First-principles data

At the r2SCAN+rVV10 level, a free-standing brookite TiO2(001) slab with 7 cation layers (Miller indices referred to a 9.2 × 5.4 × 5.1 Å cell, clean surface) (remark: not checked against measurements; these methods wrongly put other TiO2 phases below rutile) shows an energy difference ΔE relative to the bulk tetragonal rutile (P42/mnm) phase of 296.5 meV per cation and a bulk energy of the corresponding polymorph with respect to rutile (P42/mnm) of -15.8 meV per cation.